Computed values

With PBEsol, we obtain for BaSr4Ca in P4/mmm a lowest optical-branch frequency at the BZ center (negative for an imaginary mode) of 50.61 1/cm.
With PET-OMAD-S (machine-learned potential), we obtain for AuGeAs₂ in C2/m (at 10 GPa) a lowest optical-branch frequency at the BZ center (negative for an imaginary mode) of 54.23 1/cm.
Calculations on YGaN₂ in R3m (on the lattice of ScGaN2) with PET-OMat-S (machine-learned potential) yield a lowest optical-branch frequency at the BZ center (negative for an imaginary mode) of -49.76 1/cm.
Calculations on La₆Cu₃Ni in Amm2 (+1% uniaxial strain along [010]) with r2SCAN yield a lowest optical-branch frequency at the BZ center (negative for an imaginary mode) of -37.20 1/cm.
Calculations on CdZnSnSe4 in I-4 with r2SCAN yield a lowest optical-branch frequency at the BZ center (negative for an imaginary mode) of 58.75 1/cm, a ⟨ε∞⟩ of 6.958 and a mean long-wavelength refractive index of 2.638.
With r2SCAN+D3(BJ), we obtain for MgNbVO₂F₈ in Cm (+3.6% uniaxial strain along [100], other dimensions held) a lowest optical-branch frequency at the BZ center (negative for an imaginary mode) of 48.21 1/cm.
Calculations on L12 Pt₃In in Pm3̄m with PET-OMat-S (machine-learned potential) yield a lowest optical-branch frequency at the BZ center (negative for an imaginary mode) of 93.81 1/cm.
Calculations on Mg₂LiGaS₄ in I4̄2m with r2SCAN yield a lowest optical-branch frequency at the BZ center (negative for an imaginary mode) of 125.9 1/cm, a ⟨ε∞⟩ of 4.088, a mean long-wavelength refractive index of 2.022 and a birefringence Δn (ne − no) of 0.029.